Computed values

| crystal | symmetry | functional | result |
|---|---|---|---|
| K2ScH5 | P4/mmm | DFT (r2SCAN) | density ρ 1.363 g/cc; average nearest-neighbour interatomic distance 2.216 angstrom; a-axis length 6.336 angstrom; unit cell dimension c 3.889 angstrom; mean distance d_avg of the 6 nearest atoms from the Sc site 1.962 angstrom |
| Ag3Au3Zn4 | C2/m | DFT (PBEsol) | density ρ 12.56 g/cc; average nearest-neighbour interatomic distance 2.684 angstrom; a-axis length 4.594 angstrom; lattice constant b 14.96 angstrom; unit cell dimension c 4.578 angstrom; lattice parameter β (conventional cell) 98.66 degrees |